GaFe₅Ta₂B₂ (P4/mbm) | r²SCAN | magnetization M 0.1 Bohr magnetons per atom
Mn₄GeSiC₂ (P-6m2) | r²SCAN | magnetization M 0.0 Bohr magnetons per atom
AgNi₂MnN (P4/mmm) | r²SCAN | magnetization M 0.0 Bohr magnetons per atom
CrVI4 (P-1) | r2SCAN+U+rVV10 | magnetization M 0.0 Bohr magnetons per atom
SnFe₃Ge (R-3m) | r²SCAN | magnetization M 1.4 Bohr magnetons per atom
CoZn₂TeO₆ (C2/c) | r2SCAN+U | magnetization M 0.0 Bohr magnetons per atom
cupric bromide (CuBr₂) (C2/m) | r2SCAN+U+rVV10 | magnetization M 0.0 Bohr magnetons per atom
GaIr₂Mn₄Si (P-4m2) | r²SCAN | magnetization M 0.1 Bohr magnetons per atom
Sn₂MnNaCl₈ (P2/m) | r2SCAN+U+rVV10 | magnetization M 0.0 Bohr magnetons per atom
Ag₃CoTi₈ (P4/mmm) | r²SCAN | magnetization M 0.0 Bohr magnetons per atom
OsGaO₄ (I4₁md) | r²SCAN | magnetization M 0.0 Bohr magnetons per atom
Rh₃Ni₃Mo (P6₃/m) | r²SCAN | magnetization M 0.4 Bohr magnetons per atom
VCoIrZn (F-43m) | r²SCAN | magnetization M 0.0 Bohr magnetons per atom
UY₃K₄Te₈ (R-3m) | r2SCAN+rVV10 | magnetization M 0.2 Bohr magnetons per atom
Mn2RuRh (P4/mmm) | r²SCAN | magnetization M 1.8 Bohr magnetons per atom
AmICl (Pnma) | r2SCAN+rVV10 | magnetization M 2.3 Bohr magnetons per atom
Bi₃Ca₄Ba₂F₂ (I4/mmm) | r2SCAN+rVV10 | magnetization M 0.1 Bohr magnetons per atom
Zn₄Pt₅Zr (P4/mmm) | r²SCAN | magnetization M 0.0 Bohr magnetons per atom
CuPSe₃ (C2/m) | r2SCAN+rVV10 | magnetization M 0.0 Bohr magnetons per atom
U₃MgCs₂O₁₂ (R-3m) | r²SCAN | magnetization M 0.1 Bohr magnetons per atom
lanthanum gadolinium oxide (LaGdO₃) (Pnma) | r²SCAN | magnetization M 0.0 Bohr magnetons per atom
Mg14HfNb (Amm2) | r²SCAN | magnetization M 0.0 Bohr magnetons per atom
PaCs₂I₂Br₄ (C2/m) | r2SCAN+rVV10 | magnetization M 0.1 Bohr magnetons per atom
Cu₇SrF₁₂ (Immm) | r2SCAN+U | magnetization M 0.1 Bohr magnetons per atom